First-principles data

- clean (111) surface of copper, reaction [CH3S]* + Hf(NMe2)4 → NMe2* + [CH3S]Hf(NMe2)3 (Hf(NMe2)4 = tetrakis(dimethylamido)hafnium) at a full inhibitor layer of methanethiol (bound by MeSH → CH3S* + ½ H2; 6.1 per nm²), 1.48 nm² supercell: r2SCAN+rVV10 (remark: an unconfirmed saddle) reacting Hf-S distance at the transition state 2.63 Å, reacting Hf-N distance at the transition state 3.56 Å, reacting N-Cu distance at the transition state 1.92 Å